Computed values

Ca3SiO5 (P4/ncc) / HSE06 hybrid DFT / computed band gap: 5.71 eV
Ca2HfTiO6 (P21/c) / HSE06 hybrid DFT / computed band gap: 3.84 eV
BiZn3O3F5 (Pmn21) / r2SCAN+rVV10 / computed band gap: 0.00 eV
chalcopyrite BeSiAs2, start: r²SCAN / GW (G₀W₀@r2SCAN) / computed band gap: 1.92 eV
NaMgScMoO6 (C2) / HSE06 hybrid DFT / computed band gap: 3.83 eV
LaLuSe3 (Cmcm), start: r²SCAN / GW (G₀W₀@r2SCAN) / computed band gap: 1.61 eV
CsNb5O13 (C2/m) / r2SCAN meta-GGA / computed band gap: 1.91 eV
AuVO4 (Imma) / HSE06 hybrid DFT / computed band gap: 0.49 eV
La2GeSe (I41/amd) / HSE06 hybrid DFT / computed band gap: 0.00 eV
CsNb3O8 (P-1) / HSE06 hybrid DFT / computed band gap: 4.05 eV
Ni6B5 (C2/c) / r2SCAN meta-GGA / computed band gap: 0.00 eV
ZrSe (I41md) / r2SCAN meta-GGA / computed band gap: 0.00 eV
NaLiCdSnS4 (Pc) / HSE06+D3 / computed band gap: 3.05 eV
V12O19 (P-1) / r2SCAN meta-GGA / computed band gap: 0.00 eV
BiAlWO6 (P31c) / DD-r2SCANH with spin-orbit coupling / computed band gap: 3.56 eV
orthorhombic Bi2SiO5 (Cmc21) / DD-RSH-CAM with spin-orbit coupling / computed band gap: 4.67 eV
Ni21Cd2In4SbN7 (P4/mmm) / r2SCAN meta-GGA / computed band gap: 0.00 eV
CoRuSi2 (P21) / r2SCAN meta-GGA / computed band gap: 0.09 eV
ZnTiGeO5 (Cc), no spin / r2SCAN meta-GGA / computed band gap: 3.12 eV
Ga2Al4O9 (C2/m) / DD-r2SCANH with spin-orbit coupling / computed band gap: 7.37 eV
La12AlGe8Si3 (Amm2) / HSE06 hybrid DFT / computed band gap: 0.00 eV
BaPtIn (Pnma) / r2SCAN+rVV10 / computed band gap: 0.00 eV
Na2ThOs4Si2P2 (I4/mmm) / r2SCAN meta-GGA / computed band gap: 0.00 eV
Ru4GeSi5 (Pca21), start: r²SCAN / GW (G₀W₀@r2SCAN) / computed band gap: 1.03 eV
Na2SnGeP2 (Pm) / r2SCAN+rVV10 / computed band gap: 0.84 eV
BaBeH2F2 (Pnma) / r2SCAN0 / computed band gap: 6.30 eV
HgBe4Te5 (I-4m2) / G0W0 with spin-orbit coupling / computed band gap: 2.03 eV
Mg4Ga2N (I41/amd) / HSE06 hybrid DFT / computed band gap: 0.00 eV
Li2Mg2Hf3N6 (R-3m) / HSE06 hybrid DFT / computed band gap: 2.34 eV
SnSi2O6 (C2) / HSE06 hybrid DFT / computed band gap: 5.31 eV
L12 LuAl3 / r2SCAN meta-GGA / computed band gap: 0.00 eV [observed: band gap 0 eV (a metal, no gap)]
alpha-PbO (P4/nmm) / HSE06+D3 / computed band gap: 1.76 eV [observed: band gap 1.9 eV (litharge (α, tetragonal))]